{"compound": "AlTa", "space_group": "P-6m2, No. 187", "method": "PBE", "D(E) averaged from about 0.2 eV below to about 0.2 eV above E_F [states/eV per atom]": 0.501, "avg. Fermi velocity v_F [10⁵ m/s]": 5.735}